Computed values

crystal & symmetry & functional & remark & ΔH$_{f}$ [eV atom⁻¹] \\
\hline
Ca$_{3}$Pd & Pnma, no. 62 & optPBE-vdW & doubtful: it includes the strain energy of another functional's geometry & -0.48 \\